Simulation summary

LDA gives ordered MgSe₀.₅S₀.₅ [P4̄m2, No. 115] (uniaxial strain ∥ [100]: -3%, transverse dimensions constant) (remark: doubtful) a hole mass (harmonic mean over directions) of 0.574 m_e.